HfCu2Cs2Te4 (space group C222, orthorhombic) was studied in r2SCAN+rVV10, where its mean Bader charge on cesium atoms equals 0.76 e, its mean Bader charge on copper atoms equals 0.15 e, its mean Bader charge on hafnium atoms equals 1.70 e and its mean Bader charge on tellurium atoms equals -0.88 e.

Within r2SCAN, CoMg2N2 (space group C2/m, monoclinic) is found to have a mean Bader charge on magnesium atoms of 1.70 e, a mean Bader charge on cobalt atoms of 0.54 e and a mean Bader charge on nitrogen atoms of -1.97 e.

Pt3BiO8 (space group P63mc, hexagonal) was studied in r2SCAN, where its mean Bader charge on bismuth atoms equals 2.13 e, its mean Bader charge on platinum atoms equals 1.63 e and its mean Bader charge on oxygen atoms equals -0.88 e.

Au5Cu (space group P-62m, hexagonal) was studied in r2SCAN, where its mean Bader charge on copper atoms equals 0.43 e and its mean Bader charge on gold atoms equals -0.09 e.